Calculated properties

crystal, space group, functional, remark, result
Zn4Sn2TeSe5, C2/m, DFT (r2SCAN), -, density 6.347 g/cm3; mean nearest-neighbor separation 2.712 Å; a-axis length 20.76 Å; lattice constant b 3.970 Å; unit cell dimension c 6.870 Å; β (conventional cell) 109.3 degrees
V4ReCu3As4, I4mm, DFT (r2SCAN), -, density 8.452 g/cm3; mean nearest-neighbor separation 2.514 Å; a-axis length 5.295 Å; unit cell dimension c 12.34 Å; average distance from Cu to its 9 nearest neighbors 2.645 Å; average distance from Re to its 9 nearest neighbors 2.619 Å
K4GaB3C4, Imm2, DFT (r2SCAN), -, density 3.235 g/cm3; mean nearest-neighbor separation 2.101 Å; a-axis length 2.964 Å; lattice constant b 20.03 Å; unit cell dimension c 5.302 Å; average distance from B to its 3 nearest neighbors 1.695 Å
VPtS2Se2, P3m1, r²SCAN+D3(BJ), -, density 6.588 g/cm3; mean nearest-neighbor separation 2.427 Å; a-axis length 3.519 Å; unit cell dimension c 11.01 Å; mean V-site bond distance (CN = 6) 2.465 Å
VZnBr4, C2/m, r²SCAN+D3(BJ), not the ground state, density 4.773 g/cm3; mean nearest-neighbor separation 2.617 Å; a-axis length 13.95 Å; lattice constant b 3.765 Å; unit cell dimension c 6.525 Å; β (conventional cell) 117.8 degrees
Ca2Zn4Al3Ga, C222, DFT-PBEsol, -, density 4.402 g/cm3; mean nearest-neighbor separation 2.629 Å; a-axis length 5.750 Å; lattice constant b 11.23 Å; unit cell dimension c 5.750 Å; average distance from Al to its 8 nearest neighbors 2.729 Å
ScY3Ga2N6, P3m1, hybrid DFT (HSE06), -, density 4.876 g/cm3; mean nearest-neighbor separation 2.059 Å; a-axis length 3.603 Å; unit cell dimension c 16.21 Å; mean Y-site bond distance (CN = 4) 2.212 Å
Rb2PdSe2, Immm, DFT (r2SCAN), -, density 4.883 g/cm3; mean nearest-neighbor separation 2.904 Å; a-axis length 3.806 Å; lattice constant b 7.665 Å; unit cell dimension c 10.15 Å; mean Rb-site bond distance (CN = 17) 3.896 Å
ZrPt2SSe5, P3m1, r²SCAN+D3(BJ), -, density 7.583 g/cm3; mean nearest-neighbor separation 2.546 Å; a-axis length 3.706 Å; unit cell dimension c 16.72 Å; mean Zr-site bond distance (CN = 6) 2.674 Å
MgZn2SbS4, I-42m, DFT (r2SCAN), -, density 3.639 g/cm3; mean nearest-neighbor separation 2.417 Å; a-axis length 5.524 Å; unit cell dimension c 12.12 Å; mean Zn-site bond distance (CN = 4) 2.353 Å
LuNa2GaS4, I-4, hybrid DFT (HSE06), -, density 3.313 g/cm3; mean nearest-neighbor separation 2.449 Å; a-axis length 6.339 Å; unit cell dimension c 10.45 Å; mean Na-site bond distance (CN = 4) 2.798 Å
Al5PBi2Sb2, R3m, DFT (r2SCAN), -, density 4.810 g/cm3; mean nearest-neighbor separation 2.600 Å; a-axis length 4.319 Å; unit cell dimension c 53.04 Å; mean first-shell distance ⟨R⟩ for the Al site 2.642 Å